{"compound": "Re2Al", "space_group": "I4/mmm, No. 139", "system": "vacancy-mediated Al self-diffusion jump, 4.22 Å jump with fractional vector -1, 1, 0", "method": "DFT-PBEsol", "remark": "not checked against measurements", "energy barrier [eV]": 8.19}
{"compound": "4H-SiC", "system": "Pd atom occupying a C lattice site (Pd_C), 4H polytype, hexagonal (h) C site, charge +2, no free-carrier scattering, averaged over directions", "method": "HSE06 (partly with r2SCAN force constants) + T-matrix and Boltzmann transport", "remark": "the same calculation in r2SCAN missed its lab check on dopants that give free carriers; the defect's scattering is probably a little low; from a small supercell, whose images affect the defect strongly", "threshold defect concentration (lowering the lattice thermal conductivity at 300 K by 10%) [cm⁻³]": 3.1e+18, "threshold defect concentration (lowering the lattice thermal conductivity at 300 K by 50%) [cm⁻³]": 4.9e+19}